formula, space group, system, theory, magnetic moment of In in the lowest-energy state [μB], relaxation volume in the lowest-energy state [Å^3], shortest In-Si distance in the lowest-energy state [Å], shortest In-W distance in the lowest-energy state [Å]
WSi2, "I4/mmm, no. 139", interstitial In (In_i) diffusion, DFT-r2SCAN, 0.0, 27.9, 2.58, 2.69